Simulation summary

Formula; Space group; System; Method; Remark; Result
OH-terminated α-cristobalite SiO2(101) bearing 4.9 single Si–OH groups per square nanometer; -; Ga atom (bonded to 3 F, and to O of the surface) of intact adsorbed GaF3, areal coverage of 0.61 per square nanometer; r²SCAN+rVV10; -; "minimum bond distance r_min(Ga–F) 1.73 Å; d_max(Ga–F) 1.76 Å; Ga–O bond length to the surface 1.97 Å; height relative to the topmost heavy atom of the surface before adsorption 1.6 Å"
beta-trisilicon tetranitride; -; Pb_Si, ground-state configuration in each charge state; DD-r²SCAN; not checked against measurements; "P_min (q = -2, E_F at VBM), lowest principal value of the elastic dipole tensor P_ij (P > 0 for expansion) 9.7 eV; intermediate principal value of the elastic dipole tensor (positive = expansive) for charge state -2, Fermi level at the VBM 11.6 eV; maximum eigenvalue of the elastic dipole tensor P_ij for q = -2 and E_F = E_VBM (positive = expansive) 36.8 eV"
hydroxylated monoclinic HfO2(-111), with 2.3 terminal OH and 2.3 bridging OH per nm²; -; "O atom (bonded to H and C, and to Hf of the surface; donating an H bond to O) of intact adsorbed CF3COOH, coverage 0.76 per nm²"; r²SCAN+rVV10; "at best metastable, as a reacted form is lower; a bond of the surface opens"; "bond distance R(O–H) 1.01 Å; bond distance R(O–C) 1.45 Å; O–Hf bond length to the surface 2.34 Å; H-to-acceptor separation in the H bond donated to oxygen 1.64 Å; height relative to the topmost heavy atom of the surface before adsorption 0.4 Å"
low-density amorphous InGaZnO4 (5.24 g/cm³) with one O atom replaced by F; -; first shell of the O site before the defect is introduced: Ga at 1.82 Å, In at 2.15 and 2.19 Å; HSE06 (relaxed in HSE06); "a learned potential made the glass; not checked against measurements; one site in one model"; "incorporation energy of ½F2 into the O vacancy (initial charge 0, final charge +1, Fermi energy at the CBM, negative if exothermic) -4.65 eV; incorporation energy of ½F2 into the O vacancy (initial charge +2, final charge +1, Fermi energy at the CBM, negative if exothermic) -5.66 eV"
alpha-Al2O3; R-3c; vacancy of O next to interstitial H, charge -1; DFT (r2SCAN); -; "Bader effective charge of an individual Al atom at a distance of 3.7 Å from the defect center 2.51 e; Bader effective charge of an individual O atom at a distance of 3.8 Å from the defect center -1.65 e"
P42/nmc-phase Hf0.5Zr0.5O2 whose cation sites are 18.8% In and whose O sites are 4.69% vacant, the vacancies compensating the dopant; -; fully relaxed, single Hf13Zr13In6O61 SQS; r²SCAN+rVV10; "the tetragonal cell is distorted, and is tetragonal only on average; nearer to cubic than to tetragonal"; "mean Z* of In 3.57 e; mean Z* of Hf 5.20 e; mean Z* of Zr 5.31 e; mean Z* of O -2.59 e"
Ru(EtCp)(dmpd) adsorbed on Ru(0001); -; dmpd: 2,4-dimethylpentadienyl; optB88-vdW//rev-vdW-DF2; "the same calculation in rev-vdW-DF2 missed its lab check on binding energies; an adsorbed state has a lower form, perhaps behind a barrier"; "harmonic Gibbs free energy of adsorption at 10 Pa and 200 °C -0.23 eV; harmonic Gibbs free energy of adsorption at 10 Pa and 300 °C 0.05 eV; harmonic Gibbs free energy of adsorption at 10 Pa and 400 °C 0.31 eV"
aqueous [SiO2F2]²⁻; -; tetrahedral, singlet; ωB97M-V/SMD//B3LYP-D4 with no outer waters; -; "HOMO energy level (E_HOMO) -8.881 eV; lowest unoccupied molecular orbital (LUMO) energy (state may be diffuse) 0.983 eV; solvation free energy (continuum model) -978.4 kJ/mol; dipole moment about the center of mass 5.22 D"